PBE run on Rb₂SrPbBr₆ (#14), -1.2% uniaxial strain along [100] finished: electron band mass = 0.39 m0
revPBE run on HfTaCSi (#160) (remark: doubtful: it includes the strain energy of another functional's geometry) finished: formation energy = -0.6 eV/atom